DFT results

* CuZn2GaTe4 in I-42m: r2SCAN, of the electrons alone, at long wavelengths birefringence 0.023, refractive index 3.061
* Ga7Cu2Ru in P4/mnc, #128, (101) face: r2SCAN surface energy 1.01 J/m2
* CaLiN in Pnma, #62: r2SCAN lattice thermal conductivity along a at 300 K by the Boltzmann equation in r2SCAN 8.23 W/(m K), lattice thermal conductivity along b at 300 K by the Boltzmann equation in r2SCAN 11.87 W/(m K), lattice thermal conductivity along c at 300 K by the Boltzmann equation in r2SCAN 6.91 W/(m K), free path beyond which half of the heat is carried at 300 K by the Boltzmann equation in r2SCAN 24.2 nm, mean lattice thermal conductivity with one isotope of each element at 300 K by the Boltzmann equation in r2SCAN 9.16 W/(m K), share of the heat-carrying phonons' scattering that is by four-phonon collisions at 300 K by the Boltzmann equation in r2SCAN 3.0 %
* Sn2In6Pd in Amm2, #38: r2SCAN+rVV10 volume 24.4 Å³/atom
* ordered Mg0.75Hg0.25O in Cm, #8: r2SCAN net magnetic moment 0.00 μB/atom
* PrTb3 in P63/mmc: r2SCAN (remark: 4f moments left out; the magnetic order is undecided) net magnetic moment 0.00 μB/atom
* CdClF in P4/nmm: r2SCAN+rVV10 electrons' distance to the next band at their edge 1.70 eV, holes' least distance to the next band, among the states near their edge 0.17 eV, hole mass in the lightest direction 1.33 mₑ, hole mass in the heaviest direction 2.86 mₑ, distance from the holes' edge to the other spin's 0.00 eV, holes' distance to the next band at their edge 0.55 eV
* ordered ScSe0.5S0.5 in P63/mmc, #194: r2SCAN net magnetic moment 0.00 μB/atom
* Zn2CaN2 in P-3m1, #164: Boltzmann equation in the hybrid HSE06 share of the lattice thermal conductivity that is tunnelling between modes at 300 K by the Boltzmann equation in HSE06 2.64 %, ratio of the best direction's lattice thermal conductivity to the worst's at 300 K by the Boltzmann equation in HSE06 1.24, lattice thermal conductivity in HSE06 at 300 K in the worst direction 8.70 W/(m K), mean width of the phonons, as a share of their frequency, at 300 K by the Boltzmann equation in HSE06 2.56 %, mean lattice thermal conductivity at 300 K by the Boltzmann equation in HSE06 10.14 W/(m K)
* VCa2O3 in P-3m1, #164: r2SCAN+U (remark: without scattering by spins) lattice thermal conductivity along a at 300 K by the Boltzmann equation in r2SCAN+U 26.73 W/(m K), lattice thermal conductivity along b at 300 K by the Boltzmann equation in r2SCAN+U 26.73 W/(m K), lattice thermal conductivity along c at 300 K by the Boltzmann equation in r2SCAN+U 24.22 W/(m K), lattice thermal conductivity in its best direction at 300 K by the Boltzmann equation in r2SCAN+U 26.73 W/(m K), mean lattice thermal conductivity with one isotope of each element at 300 K by the Boltzmann equation in r2SCAN+U 26.75 W/(m K)
* ordered CuAlTe0.5Se1.5 in C2, #5: an optimally tuned hybrid (PBE-based, with a spin-orbit correction) calculated excess of the least direct gap over the band gap, by the optimally tuned hybrid 0.00 eV
* Er3TlN in Pm-3m: r2SCAN formation energy -1.14 eV/atom